crystal, space group, case, theory, remark, result
spodumene (LiAlSi2O6), -, Mg replacing Al (Mg_Al), r²SCAN with HSE06 band edges, further charges may be stable, charge-state transition level (0/1−) referenced to the VBM 1.91 eV; charge-state transition level (0/1−) under the CBM 5.64 eV
strontium gallium aluminum selenide Sr2GaAlSe5, Cmc2_1, Ga monovacancy (V_Ga), r²SCAN+rVV10 with HSE06 band edges, further charges may be stable, charge-state transition level (3+/1+) referenced to the VBM 0.47 eV; charge-state transition level (3+/1+) under the CBM 1.80 eV; charge-state transition level (1+/1−) referenced to the VBM 0.65 eV; charge-state transition level (1+/1−) under the CBM 1.62 eV; charge-state transition level (2−/3−) referenced to the VBM 1.60 eV; charge-state transition level (2−/3−) under the CBM 0.67 eV
Bi2WO4(TeO3)2, C2/c, Bi vacancy, r²SCAN+rVV10 with HSE06 band edges, further charges may be stable, charge-state transition level (2+/1+) referenced to the VBM 0.41 eV; charge-state transition level (2+/1+) under the CBM 3.49 eV; charge-state transition level (1+/1−) referenced to the VBM 1.01 eV; charge-state transition level (1+/1−) under the CBM 2.90 eV; charge-state transition level (1−/3−) referenced to the VBM 1.02 eV; charge-state transition level (1−/3−) under the CBM 2.89 eV
ilmenite-type zinc metatitanate, R-3, Cl replacing O (Cl_O), r²SCAN with HSE06 band edges, further charges may be stable, charge-state transition level (1+/0) referenced to the VBM 3.85 eV; charge-state transition level (1+/0) under the CBM 0.92 eV